Within DFT-PBEsol, MgZnSe2 (#8) (-0.8% equibiaxial strain in (100)) is found to have a hole mass (harmonic mean over directions) of 0.389 m_e, an energy relative to the unstrained cell of 0.876 meV/atom and a mean in-plane stress, positive in tension of -0.672 GPa.

h-BN (#194) was studied in rev-vdW-DF2 (remark: doubtful), where its hole mass (harmonic mean over directions) equals 0.945 m_e.

Mg2CaHgS4 (R3m) was studied in DFT-PBE, where its hole mass (harmonic mean over directions) equals 0.635 m_e.

InHgAsS3 (Cc) (-0.75% biaxial strain in the (001) plane) was studied in DFT-PBE, where its hole mass (harmonic mean over directions) equals 0.582 m_e, its energy relative to the unstrained cell equals 0.199 meV/atom and its mean in-plane stress, positive in tension equals -0.124 GPa.

ScLuY2O6 (#121) was studied in DFT-r2SCAN (remark: doubtful), where its hole mass (harmonic mean over directions) equals 1.310 m_e.

Mg3ZnS3Se (#25) (-3% equibiaxial strain in (001)) was studied in DFT-PBE (remark: doubtful), where its hole mass (harmonic mean over directions) equals 0.818 m_e.

Within DFT-PBE, CdF2 (#136) (+2.4% equibiaxial strain in (001)) (remark: doubtful) is found to have a hole mass (harmonic mean over directions) of 1.570 m_e.

Within DFT-PBE, Hf2GeSiO8 (#35) is found to have a hole mass (harmonic mean over directions) of 2.114 m_e.

Within DFT-PBEsol, SrTiGeO5 (P21/c) (remark: doubtful) is found to have a hole mass (harmonic mean over directions) of 2.665 m_e.

H2TaNbO6 (#146) was studied in PBE+U, where its hole mass (harmonic mean over directions) equals 1.041 m_e.

Within DFT-PBEsol, K2ZrO3 (Pnma) (+6.75% shear strain between [001] and [010]) is found to have a hole mass (harmonic mean over directions) of 2.355 m_e, an energy relative to the unstrained cell of 4.901 meV/atom and a shear stress of 1.304 GPa.

WMo3S8 (#44) (+1% equibiaxial strain in (010)) was studied in PBE+D3(BJ), where its hole mass (harmonic mean over directions) equals 0.642 m_e, its energy relative to the unstrained cell equals 2.816 meV/atom and its mean in-plane stress, positive in tension equals 2.776 GPa.

Within DFT-r2SCAN, Sr2BiTaO6 (#25) is found to have a hole mass (harmonic mean over directions) of 1.158 m_e.

CaFCl (P4/nmm) (-0.75% biaxial strain in the (001) plane) was studied in optB88-vdW (remark: doubtful), where its hole mass (harmonic mean over directions) equals 1.778 m_e.

Hf3ZrO8 (#25) was studied in DFT-PBE (remark: doubtful), where its hole mass (harmonic mean over directions) equals 1.259 m_e.

Within DFT-PBE, Pb4SSe2Te (#156) is found to have a hole mass (harmonic mean over directions) of 0.627 m_e, an elastic constant C11 of 37.53 GPa, an elastic constant C12 of 40.46 GPa, an elastic constant C13 of 19.42 GPa and an elastic constant C33 of 22.17 GPa.

Within WC, ferroelectric LiNbO3 (+2.4% uniaxial strain parallel to [0001]) is found to have a hole mass (harmonic mean over directions) of 1.803 m_e, an energy relative to the unstrained cell of 3.659 meV/atom and a uniaxial stress, positive in tension of 4.615 GPa.

Within PBE+D3(BJ), defect chalcopyrite CdGa2Te4 is found to have a hole mass (harmonic mean over directions) of 0.203 m_e.

Within PBE+D3(BJ), InGa3N4 (P3m1) (-1% uniaxial strain along [0001]) is found to have a hole mass (harmonic mean over directions) of 0.421 m_e.

Within DFT-PBE, MgHfO3 (Cm) (on the lattice of CdHfO3) (remark: doubtful) is found to have a hole mass (harmonic mean over directions) of 1.327 m_e.

Within DFT-PBEsol, K2S2O4ClF (#6) (-2% uniaxial strain parallel to [100]) (remark: doubtful) is found to have a hole mass (harmonic mean over directions) of 0.577 m_e.

ScGaZnO4 (#160) (cell parameters taken from InGaZnO4) was studied in DFT-PBEsol (remark: doubtful), where its hole mass (harmonic mean over directions) equals 1.254 m_e.

LaZrNO2 (#51) (at a pressure of 2.5 GPa) was studied in DFT-PBEsol (remark: doubtful), where its hole mass (harmonic mean over directions) equals 0.596 m_e.

Within DFT-PBE, MgZrO3 (#8) (-1.2% equibiaxial strain in (001)) (remark: doubtful) is found to have a hole mass (harmonic mean over directions) of 3.183 m_e.